Simulation summary

According to HSE06 on r2SCAN geometries, an O atom (bonded to 1 In, 1 Ga and 1 Zn; 3.01 Å from the defect) at interstitial H (charge -1; as H on metal; nearest metals In at 1.7 Å, Zn at 2.5 Å, Ga at 2.7 Å, Ga at 2.7 Å and Ga at 3.6 Å) in amorphous InGaZnO4 (cooled at 3 K/ps) (remark: such values missed their lab check; a learned potential made the glass; usually not the lowest form at this charge; includes a lasting rearrangement of the glass) has a quadrupole coupling C_Q of ¹⁷O of 3.75 MHz.